Compound & System & Method & Remark & Result \\
\hline
molecular N2 at an interstitial site in a-In-Zn-O (In:Zn atomic ratio 1:3) & mean over sites beside voids & HSE & a learned potential made the glass; not checked against measurements; a lower hop is often missed; one hop doesn't show how mobile it is; the sites that gave a value needn't be typical & lowest single-hop barrier (charge 0, N2 moves to another place) 1.46 eV \\
interstitial F in amorphous In-Ga oxide (In:Ga = 1:2) & mean over sites & HSE & a learned potential made the glass; not checked against measurements; a lower hop is often missed; one hop doesn't show how mobile it is & lowest single-hop barrier (charge -1, F moves to another place) 1.08 eV \\
amorphous gallium zinc oxide (1:1 Ga:Zn) with one O replaced by F & mean value over the sites & HSE & a learned potential made the glass; not checked against measurements; a lower hop is often missed; one hop doesn't show how mobile it is & lowest single-hop barrier (charge +1, F moves to another place) 1.57 eV \\
an O vacancy in amorphous Ga-Sn-Zn oxide (Ga:Sn:Zn = 1:2:4) & mean over sites & DD-PBE0 & a learned potential made the glass; not checked against measurements & lowest single-hop barrier (charge +2, the vacancy moves) 0.66 eV \\
fluorine incorporated in place of oxygen in an amorphous InGaZnO4 network quenched at 270 kelvin per picosecond & mean value over the sites & HSE & a learned potential made the glass; not checked against measurements; a lower hop is often missed; one hop doesn't show how mobile it is & lowest single-hop barrier (charge +1, F moves to another place) 1.31 eV \\
oxygen vacancy in amorphous SnO2 & 4 Sn in the first coordination shell of the O site, averaged over 4 sites & HSE & a learned potential made the glass; not checked against measurements & lowest single-hop barrier (charge +2, the vacancy moves) 0.61 eV \\
hydrogen interstitial (H_i) in a-In-Si-Zn-O with In:Si:Zn = 3:1:2 & mean value over the sites & HSE06 (relaxed in HSE06) & a learned potential made the glass; not checked against measurements & lowest single-hop barrier (charge +1, the proton moves to another O) 0.70 eV \\
interstitial H in amorphous In-Mg oxide (In:Mg = 5:1) & mean over sites & HISS & a learned potential made the glass; not checked against measurements; in r2SCAN it would probably ionise first at some sites & lowest single-hop barrier (charge -1, H moves among the metals) 0.73 eV \\